DFT results

triclinic SrAs2Se2S2 (space group P1); PBEsol; theoretical band gap: 0.97 eV
chalcopyrite CuGaSe2 (space group I-42d), (110) surface plane, film 5.9 angstroms in thickness; HSE06; theoretical band gap: 1.58 eV; vs experiment: bulk CuGaSe2 (chalcopyrite, I-42d): band gap = 1.68 eV
tetragonal CaFePN (space group P4/nmm); PBEsol; theoretical band gap: 0.00 eV
monoclinic SrN (space group C2/m), (001) surface plane, film 13.3 angstroms in thickness; optB88-vdW; theoretical band gap: 0.00 eV
tetragonal CaSc2In3 (space group P4/mmm); r2SCAN+D3(BJ)-ATM; theoretical band gap: 0.00 eV
RuCuAl3 (space group I4mm), (110) surface, 8.8 Å film; HSE06; theoretical band gap: 0.00 eV
cubic Ca6Sn2O (space group Fm-3m), (111) surface plane, film 16.9 angstroms in thickness; r²SCAN; theoretical band gap: 0.00 eV
tetragonal Ti3Fe4Ga (space group P4/mmm), (110) surface plane, film 6.2 angstroms in thickness; PBEsol; theoretical band gap: 0.00 eV
tetragonal Al2S2Se (space group I41md); HSE06; theoretical band gap: 3.87 eV
Ti2N2O (space group Cmc21), (010) surface, 9.0 Å film; HSE06; theoretical band gap: 3.25 eV
monoclinic Sc3Pd7 (space group C2/m); WC; theoretical band gap: 0.00 eV
triclinic CuAsO2 (space group P-1), isolated sheet, 2-layer stack; MS1; theoretical band gap: 1.56 eV
alpha-PbO2; HSE06; theoretical band gap: 0.21 eV; vs experiment: PbO2 (β, P42/mnm): optical gap = 1.7 eV
tetragonal Mg4ZrZn5 (space group P4/mmm), (110) surface plane, film 9.1 angstroms in thickness; HSE06; theoretical band gap: 0.00 eV
Ti2HgBr4 (space group C2/m), (010) surface, 3.4 Å film; HISS; theoretical band gap: 2.01 eV
trigonal PtCuAl (space group P-3m1); HSE06; theoretical band gap: 0.00 eV
hexagonal Cd3S2Te (space group P63mc), (10-10) surface plane, film 7.4 angstroms in thickness; HSE06; theoretical band gap: 1.71 eV
trigonal LiRaFeF6 (space group P312), (11-20) surface plane, film 10.6 angstroms in thickness; HSE06; theoretical band gap: 4.99 eV
tetragonal La3ScZn4 (space group P4/mmm), (110) surface plane, film 7.4 angstroms in thickness; HSE03; theoretical band gap: 0.00 eV
rhombohedral SrCaRhGa (space group R3m), (11-20) surface plane, film 4.3 angstroms in thickness; PBEsol; theoretical band gap: 0.00 eV
rhombohedral AgAl7 (space group R-3m); HSEsol; theoretical band gap: 0.00 eV
trigonal Al2Se3 (space group P3m1), isolated sheet, 3-layer stack; HSE06+D3(BJ); theoretical band gap: 0.00 eV; vs experiment: bulk Al2Se3 (wurtzite, P63mc): band gap = 3.1 eV (298 K)
tetragonal LaAu2Ag2 (space group I4/mmm); HISS; theoretical band gap: 0.00 eV
monoclinic SbSe2 (space group C2/m), isolated sheet, 2-layer stack; HSE12s; theoretical band gap: 1.45 eV
monoclinic CdZn3S3Te (space group Cm), (010) surface plane, film 4.0 angstroms in thickness; HSE06; theoretical band gap: 3.74 eV
monoclinic Li2UBr6 (space group C2/m); HISS; theoretical band gap: 4.25 eV
trigonal BaMgAu2Zn2 (space group P-3m1); HISS; theoretical band gap: 0.00 eV
monoclinic W2RuIr (space group C2/m); PBEsol+DMFT; theoretical band gap: 0.00 eV
tetragonal NbRhAu (space group I4mm), (110) surface plane, film 4.7 angstroms in thickness; HISS; theoretical band gap: 0.00 eV
monoclinic Ti8Al2CN3O2 (space group Cm); HSE06; theoretical band gap: 0.00 eV
monoclinic Mn2Ti3O8 (space group C2/m); HSE06 (remark: not the ground state); theoretical band gap: 2.64 eV
HgZn2Te3 (space group Cc), (010) surface, 13.2 Å film; HSE06; theoretical band gap: 1.85 eV